r²SCAN gives Ar diffusing interstitially in Ta2N (space group P-31m) ((001) in-plane diffusion, highest-lying saddle configuration, argon neighboured by 6 Ta and 4 N) a Bader charge of Ar of -0.51 e and a Bader volume of Ar of 12.9 Å³.
r²SCAN+rVV10 predicts that one Ar atom in non-crystalline Na2Si2O5 (site of lowest insertion energy in one supercell, nearest atom of the unperturbed glass 2.35 Å from its center, tightest contact Ar–Na 2.73 Å, thermal motion neglected) (remark: a learned potential made the glass) has a Bader charge of Ar of -0.02 e, a largest displacement of an atom of the glass of 0.59 Å and a strain energy of the glass of 0.22 eV.
r²SCAN+rVV10 predicts that one Ar atom in non-crystalline HfAl2O5 (site of lowest insertion energy in one supercell, nearest atom of the unperturbed glass 0.64 Å from its center, tightest contact Ar–Al 2.63 Å, thermal motion neglected) (remark: a learned potential made the glass; bonds of the glass change) has a Bader charge of Ar of -0.04 e, a largest displacement of an atom of the glass of 2.78 Å, a strain energy of the glass of 0.46 eV and a strain energy that stays once the gas is removed of 0.14 eV.
r²SCAN+rVV10 predicts that one Ar atom in non-crystalline SnO2 (at one cell's bottleneck, in a ring of 5 Sn and 5 O atoms, centred 1.1 Å from the nearest atom of the undisturbed glass, closest contact Ar to O 2.54 Å, at the transition state) (remark: a learned potential made the glass; bonds of the glass change; a lower path may be missing) has a Bader charge of Ar of -0.03 e, a largest displacement of an atom of the glass of 1.92 Å and a strain energy of the glass of 3.59 eV.
r²SCAN+rVV10 gives one Ar atom in amorphous La2Si2O7 (at one cell's lowest site, centred 2.51 Å from the nearest atom of the undisturbed glass, closest contact Ar to O 2.65 Å, at rest) (remark: a learned potential made the glass) a Bader charge of Ar of -0.01 e, a largest displacement of an atom of the glass of 0.26 Å and a strain energy of the glass of 0.24 eV.